When VBiSe4 in P2_1/m (starting from the P21 structure) is calculated with PBE+D3(BJ) (remark: doubtful), the CBM effective mass is 1.70 m_0.
When PdNi2 in Immm (+1.5% uniaxial strain along [001]) is calculated with MEAM (force field), the volume is 12.5 Å3/atom.
We ran r2SCAN on K2NiF4-type MnSr2O4 (under uniaxial strain of +2% in the [110] direction, other dimensions fixed) and found that its calculated band gap is 0.99 eV.
We ran PBE on ZnMgBr4 in Cmmm and found that its directional harmonic mean hole mass ⟨1/mh*⟩⁻¹ is 1.385 m_0.
We ran PBE on lithium tantalate in C2/c (under biaxial strain of -3% in the (100) plane) and found that its E_strain is 9.366 meV per atom and its average in-plane stress (tensile positive) is -3.940 GPa.
When Al2Ga3Sb5 in R3m is calculated with PBE, the frequency of the lowest Γ-point optical mode (negative values denote imaginary frequencies) is 32.16 cm^-1.
We ran r2SCAN on AlGaIn4As6 in Cm and found that its volume is 26.5 Å3/atom.
When Ag4ClI3 in P3m1 (uniaxially strained by -1% along [11-20]) is calculated with LDA, the directional harmonic mean hole mass ⟨1/mh*⟩⁻¹ is 0.538 m_0, the E_strain is 0.188 meV per atom and the longitudinal stress in uniaxial tension (+) or compression (−) is -0.213 GPa.
We ran r2SCAN on InZn4VO7 in P63/mmc and found that its maximum local spin moment is 1.860 μB.
We ran SevenNet-0 (machine-learned potential) on Bi2VMn in P-3m1 and found that its elastic tensor component C44 is 32.27 GPa, its Poisson's ratio (Voigt–Reuss–Hill average) is 0.337, its longitudinal sound velocity vl (polycrystalline) is 2.961 km s⁻¹, its transverse wave speed cT in a polycrystalline solid is 1.467 km s⁻¹ and its Debye temperature ΘD from the average sound velocity is 172.3 K.
We ran PBEsol on SnSi3O8 in P3 (under biaxial strain of -3% in the (0001) plane) and found that its directional harmonic mean hole mass ⟨1/mh*⟩⁻¹ is 2.232 m_0, its E_strain is 6.557 meV per atom and its average in-plane stress (tensile positive) is -1.817 GPa.
We ran LDA on SnZrSrBaO6 in F-43m (under biaxial strain of -2% in the (001) plane) and found that its volume is 13.2 Å3/atom.
We ran PBE on InGa2AlAs4 in Cm (on the lattice of InGa2AlP4) and found that its directional harmonic mean hole mass ⟨1/mh*⟩⁻¹ is 0.148 m_0.
We ran PBEsol on MgZn4S4Se in R3m and found that its volume is 20.5 Å3/atom.
When Hg2Au2Ca3Sr3 in Amm2 (under biaxial strain of +2% in the (001) plane) is calculated with PBEsol, the longest Sr bond length in the first coordination shell is 3.930 angstrom and the perpendicular strain ε⊥ along the (001) normal is -1.895 %.
When Ir2PtRuSi4 in Pm is calculated with r2SCAN, the density of electronic states g(E) within roughly 0.2 eV on either side of the Fermi level is 0.226 states/eV per atom.